Simulation summary

Stillinger-Weber (force field) run on CdZnSeS (I212121) finished: mixing energy relative to CdZnS₂ and CdZnSe₂ in the P4̄m2 structure = 5.283 meV atom⁻¹